Calculated properties

Within PBEsol on r2SCAN geometries, Hf_Ti substitutional defect in amorphous Ti₄₂Si₈N₅₀ (mean value over the sites sampled) (remark: not checked against measurements; a learned potential made the glass; sites were chosen for an easy hop of the host's atom) is found to have an E_bind to an adjacent Ti vacancy (> 0 for attraction) of 0.03 eV, a migration energy for exchange with a neighbouring Ti vacancy of 0.91 eV and a ΔE_a vs Ti self-diffusion, vacancy hop (barrier difference − binding) of -0.33 eV.
Within PBEsol on r2SCAN geometries, Pd_Ti substitutional defect in amorphous Ti₄₂C₁₇N₄₁ (mean value over the sites sampled) (remark: not checked against measurements; a learned potential made the glass; some hops differ from the host atom's; only 1 site gave a value; sites were chosen for an easy hop of the host's atom) is found to have an E_bind to an adjacent Ti vacancy (> 0 for attraction) of 0.67 eV.
V on Ti's site in amorphous Ti35Al15N50 (mean over sites) was studied in RPBE on r2SCAN geometries (remark: not checked against measurements; a learned potential made the glass; only 2 sites gave a value; sites were chosen for an easy hop of the host's atom), where its E_bind to an adjacent Ti vacancy (> 0 for attraction) equals -0.14 eV and its ΔE_a vs Ti self-diffusion, vacancy hop (barrier difference − binding) equals 0.37 eV.